Simulation summary

Task: estimate the DD-r²SCANH with spin-orbit coupling result for CsNaAg2Te2 (P-6m2).
Answer: calculated E_gap 1.19 eV

Task: estimate the HSE06 result for TaO2Cl (P4/mmm).
Answer: calculated E_gap 3.94 eV

Task: estimate the HSE06 result for Sr2SnTe3 (Pmn21).
Answer: calculated E_gap 1.17 eV

Task: estimate the PBEsol result for CoSe (P4/nmm).
Answer: calculated E_gap 0.00 eV

Q: What does r²SCANh give for NaTl2MoF6 (Fm-3m)?
A: The calculated E_gap is 2.64 eV.

Q: What does HSE06 give for HfNF (P4/nmm)?
A: The calculated E_gap is 2.97 eV.

Task: estimate the HSE06 result for Zr2NCl (P-3m1).
Answer: calculated E_gap 0.00 eV

Q: What does PBE give for Sc2Ta3C5 (C2/m)?
A: The calculated E_gap is 0.00 eV.

Q: What does r²SCAN+rVV10 give for Mn6P2Se3 (R3m)?
A: The calculated E_gap is 0.21 eV.

Task: estimate the HSE06 result for Ag2CuVTe4 (P-42m).
Answer: calculated E_gap 1.20 eV

Q: What does PBE+U give for Rb3NiPd2F9 (P-3m1)?
A: The calculated E_gap is 1.03 eV.

Q: What does HSE06 give for Li2CuGaP2 (P-4m2)?
A: The calculated E_gap is 1.38 eV.

Task: estimate the DD-RSH-CAM result for Li2BeH4 (I-42d).
Answer: calculated E_gap 7.25 eV

Task: estimate the HSE06 result for Cs2NiAs2 (Cmcm).
Answer: calculated E_gap 1.58 eV

Q: What does DD-r²SCANH with spin-orbit coupling give for Tl2AlF5 (P4/mmm)?
A: The calculated E_gap is 6.52 eV.

Q: What does r²SCAN+U give for K2NiMo2O8 (Cmce)?
A: The calculated E_gap is 3.82 eV.

Task: estimate the r²SCAN+U+rVV10 result for TiHCl2 (C2/c).
Answer: calculated E_gap 1.74 eV

Q: What does r²SCAN+rVV10 give for BaBe(OH)4 (I4cm)?
A: The calculated E_gap is 5.00 eV.

Q: What does r2SCAN give for UOs2Be2 (I4/mmm)?
A: The calculated E_gap is 0.00 eV.

Task: estimate the HSE06 result for Cs2SrPbSn3 (P21/m).
Answer: calculated E_gap 1.21 eV

Q: What does r2SCAN give for La2ZnZrO6 (P21/c)?
A: The calculated E_gap is 4.33 eV.

Task: estimate the r2SCAN result for SbNH3Cl7 (P1).
Answer: calculated E_gap 2.49 eV

Task: estimate the HSEsol result for CsCdSb (P4/nmm).
Answer: calculated E_gap 0.00 eV

Q: What does PBE give for TmAu3 (C2/m) (remark: 4f levels left out)?
A: The calculated E_gap is 0.00 eV.

Q: What does r²SCAN+U+rVV10 give for MnCO3·H2O (P21/c)?
A: The calculated E_gap is 4.21 eV.

Task: estimate the HSE06 result for Ti2CO2 (R-3m).
Answer: calculated E_gap 0.97 eV

Q: What does evGW0 give for SiPN3 (Cc)?
A: The calculated E_gap is 6.74 eV.

Q: What does HSE06 give for TlBi2O4Br (P4/mmm)?
A: The calculated E_gap is 2.28 eV.

Task: estimate the PBE result for Sr5Sb3H (P63/mcm).
Answer: calculated E_gap 0.31 eV

Task: estimate the PBE result for Rb2CuVSe4 (Fddd).
Answer: calculated E_gap 0.68 eV

Q: What does HSE06 give for LiCoGaH5 (P4/nmm)?
A: The calculated E_gap is 0.12 eV.

Q: What does r2SCAN give for Cs2CaZr2F12 (R-3m)?
A: The calculated E_gap is 7.56 eV.